{"formula": "Li3LuSb2", "sg": "P-3m1", "case": "121Sb Mössbauer spectrum", "xc": "r2SCAN", "isomer shift against InSb (Sb) [mm/s]": 1.81, "quadrupole coupling (Sb) [mm/s]": 0.00}
{"formula": "Nb2Sb2S7", "sg": "Imm2", "case": "121Sb Mössbauer spectrum", "xc": "r2SCAN+rVV10", "isomer shift against InSb (Sb) [mm/s]": -3.91, "quadrupole coupling (Sb) [mm/s]": 9.29, "field gradient Vzz (Sb) [×10²¹ V/m²]": -21.2, "field gradient's asymmetry (Sb)": 0.36}
{"formula": "InSbSe3", "sg": "Pnma", "case": "121Sb Mössbauer spectrum", "xc": "r2SCAN+rVV10", "isomer shift against InSb (Sb) [mm/s]": -5.75, "quadrupole coupling (Sb) [mm/s]": 7.96, "field gradient Vzz (Sb) [×10²¹ V/m²]": -18.1, "field gradient's asymmetry (Sb)": 0.15}
{"formula": "trigonal Sn2Rb2SbAs", "sg": "P3m1", "case": "121Sb nuclear gamma resonance (NGR) spectrum", "xc": "r2SCAN+rVV10", "isomer shift against InSb (Sb) [mm/s]": -0.14, "quadrupole coupling (Sb) [mm/s]": 4.47, "field gradient Vzz (Sb) [×10²¹ V/m²]": -10.2, "field gradient's asymmetry (Sb)": 0.00}
{"formula": "La3Zn2Sb3O14", "sg": "R-3m", "case": "121Sb Mössbauer spectrum", "xc": "r2SCAN", "isomer shift against InSb (Sb) [mm/s]": 8.00, "quadrupole coupling (Sb) [mm/s]": 6.77, "field gradient Vzz (Sb) [×10²¹ V/m²]": -15.4, "field gradient's asymmetry (Sb)": 0.06}
{"formula": "tetragonal GaZr5Sb2", "sg": "I4/mcm", "case": "121Sb nuclear gamma resonance (NGR) spectrum", "xc": "r2SCAN", "isomer shift against InSb (Sb) [mm/s]": 2.22, "quadrupole coupling (Sb) [mm/s]": -5.40, "field gradient Vzz (Sb) [×10²¹ V/m²]": 12.3, "field gradient's asymmetry (Sb)": 0.88}
{"formula": "monoclinic Hg2Li3SbO6", "sg": "C2/m", "case": "121Sb nuclear gamma resonance (NGR) spectrum", "xc": "r2SCAN", "isomer shift against InSb (Sb) [mm/s]": 7.34, "quadrupole coupling (Sb) [mm/s]": -1.32, "field gradient Vzz (Sb) [×10²¹ V/m²]": 3.01, "field gradient's asymmetry (Sb)": 0.40}
{"formula": "trigonal LaFr3Sb2O6", "sg": "P-3m1", "case": "121Sb nuclear gamma resonance (NGR) spectrum", "xc": "r2SCAN", "isomer shift against InSb (Sb) [mm/s]": 0.46, "quadrupole coupling (Sb) [mm/s]": 12.53, "field gradient Vzz (Sb) [×10²¹ V/m²]": -28.6, "field gradient's asymmetry (Sb)": 0.00}